First-principles data

InGaZnO₄ (amorphous, quench rate = 3 K/ps), Zn atom (with a share of the trapped electrons; neighbours O at 1.94, 2.06 and 2.15 Å; nearest metal Ga at 2.44 Å; 1.74 Å from the defect) at an O vacancy (charge 0; the missing O was bonded to 1 In, 1 Ga and 2 Zn; nearest metals Zn at 1.7 Å, Ga at 1.8 Å, Zn at 2.3 Å, In at 2.4 Å and Zn at 2.9 Å)
functional: HSE06 on r2SCAN geometries
remark: such values missed their lab check; a learned potential made the glass
⁶⁷Zn NMR quadrupolar coupling parameter C_Q: 24.1 MHz
quadrupole asymmetry parameter η: 0.71